DFT results

formula, space group, case, functional, remark, result
orthorhombic ZrSi₂, Cmcm, "F trapped at a vacancy of Zr, F in 1-fold Si coordination, displaced host Si, vacancy-formation cost included, F from gaseous F₂, removed Zr to elemental Zr", PBEsol on rescaled r2SCAN geometries, not checked against measurements, solution energy without ZPE correction 1.66 eV; solution energy including r2SCAN zero-point energy 1.69 eV
TaN, P-62m, "Bi on Ta's site, the lowest of the inequivalent sites", optB86b-vdW on r2SCAN geometries, not checked against measurements; may not be converged with the cell's size, heat of solution of bismuth (references: bulk Bi and bulk Ta) 5.08 eV
IrO2, P42/mnm, interstitial Be, r²SCAN, not checked against measurements, Be defect formation energy (reference: elemental bulk Be) -2.05 eV
cubic OsAl, Pm3̄m, Hf_{Os}, RPBE on r2SCAN geometries, not checked against measurements, heat of solution of hafnium (references: bulk Hf and bulk Os) 0.09 eV